| compound | case | method | remark | result |
|---|---|---|---|---|
| gaseous RuMe(CO)2 | name: dicarbonyl(methyl)ruthenium | CCSD(T)//ωB97X-D3(BJ) | not checked against measurements | vertical ionization energy 8.74 eV; adiabatic ionization energy 7.12 eV; vertical electron affinity 1.92 eV; adiabatic electron affinity 2.22 eV; anion vertical detachment energy 2.43 eV |
| gaseous BCl(OtBu) | name: (tert-butoxo)chloroboron | B2GP-PLYP-D3(BJ)//ωB97X-D3(BJ) | not checked against measurements | vertical ionization energy 7.84 eV; adiabatic ionization energy 6.00 eV; vertical electron affinity 0.21 eV; adiabatic electron affinity (the anion is in loosely held pieces) 1.19 eV; anion vertical detachment energy (the anion is in loosely held pieces) 4.36 eV |
| gaseous SnH(NH2)2 | name: diamidohydridotin | B2GP-PLYP-D3(BJ)//ωB97X-D3(BJ) | not checked against measurements | vertical ionization energy 7.43 eV; adiabatic ionization energy 6.60 eV; vertical electron affinity 1.11 eV; adiabatic electron affinity 1.85 eV; anion vertical detachment energy 2.61 eV |
| gaseous InMe2(OMe) | name: methoxodimethylindium | CCSD(T)//ωB97X-D3(BJ) | not checked against measurements | vertical ionization energy 9.25 eV; adiabatic ionization energy 8.41 eV; adiabatic electron affinity 0.52 eV; anion vertical detachment energy 1.35 eV |
| gaseous BF(NH3) | name: amminefluoroboron | r2SCAN-D4//ωB97X-D3(BJ) | not checked against measurements | vertical ionization energy 9.06 eV; adiabatic ionization energy 6.73 eV |
| gaseous NCl2Br | name: bromodichloroamine | r2SCAN-D4//ωB97X-D3(BJ) | this method's mean absolute error is over its lab check's limit | vertical ionization energy 9.87 eV |
| gaseous Mn(iPr-amd) | name: (N,N'-diisopropylacetamidinato)manganese | r2SCAN-D4//ωB97X-D3(BJ) | not checked against measurements | vertical ionization energy 6.11 eV; adiabatic ionization energy 5.85 eV; vertical electron affinity 0.18 eV; adiabatic electron affinity 0.23 eV; anion vertical detachment energy 0.33 eV |
| gaseous GaH2(OH2) | name: aquadihydridogallium | ωB97M-V//ωB97X-D3(BJ) | not checked against measurements | vertical ionization energy 7.05 eV; adiabatic ionization energy 5.75 eV; vertical electron affinity 0.15 eV; adiabatic electron affinity (the anion is in loosely held pieces) 1.33 eV; anion vertical detachment energy (the anion is in loosely held pieces) 2.13 eV |
| gaseous MoBr2(CO)3 | name: dibromotricarbonylmolybdenum | r2SCAN-D4//ωB97X-D3(BJ) | not checked against measurements; a ground state's spin is unsure | vertical ionization energy 8.56 eV; adiabatic ionization energy 8.36 eV; vertical electron affinity 2.47 eV; adiabatic electron affinity 3.36 eV |
| gaseous GaH(NMe3) | name: hydrido(trimethylamine)gallium | ωB97M-V//ωB97X-D3(BJ) | not checked against measurements | vertical ionization energy 7.07 eV; adiabatic ionization energy 6.70 eV |
| gaseous Y(SiH3)Cl2 | name: dichloro(silyl)yttrium | ωB97M-V//ωB97X-D3(BJ) | not checked against measurements | vertical ionization energy 9.04 eV; adiabatic ionization energy 8.28 eV; vertical electron affinity 1.36 eV; adiabatic electron affinity 1.51 eV; anion vertical detachment energy 1.64 eV |
| gaseous WF4Cl | name: chlorotetrafluorotungsten | ωB97M-V//ωB97X-D3(BJ) | not checked against measurements | vertical ionization energy 9.47 eV; adiabatic ionization energy 9.00 eV; vertical electron affinity 1.82 eV; adiabatic electron affinity 2.68 eV; anion vertical detachment energy 3.30 eV |